Calculated properties

gaseous IrCp(CO)(thf), name: carbonyl(cyclopentadienyl)(tetrahydrofuran)iridium by PBE0-D3(BJ)//ωB97X-D3(BJ) (remark: not checked against measurements) => vertical ionization energy 6.06 eV, IE_ad 5.82 eV, adiabatic EA with the anion optimized to a complex of weakly interacting fragments 0.87 eV, VDE of the anion (dissociated into weakly bound fragments) 2.00 eV
gaseous BMe3(OMe2), name: (dimethyl ether)trimethylboron by CCSD(T)//ωB97X-D3(BJ) (remark: not checked against measurements) => vertical ionization energy 9.90 eV, IE_ad 8.35 eV
gaseous Si(tBu)F3, name: (tert-butyl)trifluorosilane by CCSD(T)//ωB97X-D3(BJ) (remark: not checked against measurements) => vertical ionization energy 11.10 eV, IE_ad 10.01 eV
gaseous SeMe(tBu), name: (tert-butyl)(methyl)selenium by B2GP-PLYP-D3(BJ)//ωB97X-D3(BJ) => vertical ionization energy 8.00 eV
gaseous Co(C2Me2)(CO)2(NO), name: (2-butyne)dicarbonyl(nitrosyl)cobalt by r2SCAN-D4//ωB97X-D3(BJ) (remark: not checked against measurements) => vertical ionization energy 7.60 eV, IE_ad 7.37 eV, adiabatic electron affinity EA_ad 0.94 eV